Relaxed structures from a DFT study of Ba on Hf's site next to Zr on Hf's site in HfO2 (P21/c)

They can include metastable forms, forms that only their symmetry keeps from distorting, and reference structures, such as a clean host or a free molecule. Many lattices were held, and may come from another functional. Learned potentials proposed many of the starting structures, and made any amorphous part.

A supercell with the defect (1 Ba, 46 Hf, 96 O and 1 Zr atoms, charge -1, net moment 1 μB), relaxed in HSE06:
144
Lattice="-4.2489 10.3633 -5.2169 4.2489 10.3633 5.2169 11.0918 -5.1816 -5.2374" pbc="T T T"
O 6.083 6.576 -7.838
O 6.468 3.651 -7.664
O 6.703 9.043 -7.74
O 8.472 0.863 -7.048
O 3.341 6.005 -7.026
O 8.467 11.247 -7.031
Hf 5.103 4.961 -6.769
Hf 5.104 10.121 -6.775
O 8.585 6.053 -6.739
Hf 7.289 2.343 -6.301
Hf 2.239 7.549 -6.337
Hf 7.299 7.52 -6.304
O 9.028 3.433 -6.053
O 8.999 -1.695 -6.037
O 3.911 3.449 -6.016
O 3.937 8.61 -6.05
O -1.278 8.68 -5.988
O 9.025 8.651 -6.022
O 10.777 -3.841 -5.5
O 10.854 1.267 -5.354
O 0.672 6.377 -5.378
O 10.843 11.536 -5.351
O 5.738 1.243 -5.336
O 5.732 6.415 -5.292
O 10.916 6.469 -5.261
O 0.627 11.59 -5.329
O 5.706 11.599 -5.346
O 6.234 3.92 -5.098
O 1.122 9.053 -5.137
O 6.213 9.1 -5.125
O 8.04 1.712 -4.399
O 2.926 6.917 -4.418
O 2.915 12.091 -4.424
O 7.998 12.061 -4.433
O 7.996 6.974 -4.33
Hf -0.412 7.781 -4.301
Hf 4.648 13.147 -4.157
Hf 9.687 13.13 -4.164
Hf 9.822 -2.438 -4.15
Hf 4.671 2.805 -4.148
Hf 9.748 2.8 -4.139
Hf 4.655 7.985 -4.144
Hf 9.747 7.993 -4.127
Zr -0.441 13.223 -4.147
Ba -3.079 10.329 -3.805
Hf 6.894 0.186 -3.691
Hf 11.986 0.212 -3.703
Hf 1.81 5.368 -3.692
Hf 6.87 5.402 -3.701
Hf 11.993 5.42 -3.671
Hf 11.96 10.55 -3.714
Hf 1.735 10.59 -3.696
Hf 6.852 10.555 -3.704
Hf 6.876 15.753 -3.715
O 3.528 4.346 -3.451
O 8.599 4.339 -3.45
O 8.611 -0.897 -3.428
O 3.484 9.513 -3.445
O 8.588 9.506 -3.418
O 3.488 14.675 -3.442
O 8.566 14.673 -3.439
O -0.882 9.406 -3.237
O 10.396 11.603 -2.763
O 5.312 1.317 -2.723
O 10.405 1.328 -2.747
O 0.235 6.545 -2.736
O 5.309 6.531 -2.715
O 10.395 6.515 -2.714
O 5.311 11.689 -2.743
O 0.223 11.752 -2.663
O 5.308 16.878 -2.744
O 5.794 -1.351 -2.514
O 5.807 3.833 -2.512
O 10.862 3.843 -2.505
O 0.679 3.875 -2.509
O 5.783 9.023 -2.514
O 10.9 9.009 -2.511
O 5.787 14.186 -2.513
O 0.706 14.264 -2.47
O 0.925 9.132 -2.325
O 2.493 0.848 -1.766
O 7.613 0.83 -1.806
O 2.526 6.039 -1.807
O 7.585 6.014 -1.776
O 12.708 6.069 -1.83
O 7.607 11.216 -1.809
O 2.54 11.273 -1.826
O 2.531 16.412 -1.803
Hf 4.221 10.162 -1.551
Hf 4.238 15.296 -1.572
Hf 4.225 -0.224 -1.535
Hf -0.912 4.959 -1.519
Hf 4.277 4.98 -1.539
Hf 9.322 4.966 -1.533
Hf 9.332 10.148 -1.544
Hf -0.914 15.317 -1.517
Hf -0.837 10.19 -1.326
Hf 1.349 2.423 -1.098
Hf 6.447 2.358 -1.1
Hf 11.51 2.374 -1.108
Hf 6.445 7.562 -1.089
Hf 11.553 7.565 -1.079
Hf 6.46 12.735 -1.087
Hf 1.35 12.764 -1.074
Hf 1.259 17.903 -1.137
Hf 1.366 7.503 -1.046
O 3.126 3.477 -0.918
O 8.17 3.418 -0.846
O 13.102 3.532 -0.812
O 3.058 8.647 -0.804
O 8.166 8.624 -0.822
O 3.073 13.824 -0.816
O 9.984 6.435 -0.122
O 4.879 6.453 -0.106
O 4.894 11.619 -0.14
O 0.023 19.236 -0.131
O 10.425 3.925 0.108
O 0.23 3.968 0.092
O 5.412 3.957 0.086
O 5.369 9.119 0.085
O 10.463 9.104 0.101
O 0.256 14.255 0.132
O 5.379 14.276 0.107
O 0.232 9.109 0.184
O 2.07 2.078 0.777
O 2.077 6.919 0.811
O 7.179 6.92 0.809
O 12.296 6.902 0.793
O 2.114 12.076 0.804
O 7.193 12.089 0.815
O 2.009 17.324 0.815
Hf 3.808 8.008 1.069
Hf 8.905 7.982 1.069
Hf 3.811 13.169 1.076
Hf 6.018 5.405 1.528
Hf 6.012 10.581 1.517
O 2.676 4.433 1.781
O 2.605 9.489 1.808
O 7.738 9.491 1.809
O 2.633 14.697 1.786
O 4.474 11.704 2.44
O 4.451 6.545 2.491
O 4.944 9.044 2.655
Hf 3.327 10.143 3.675
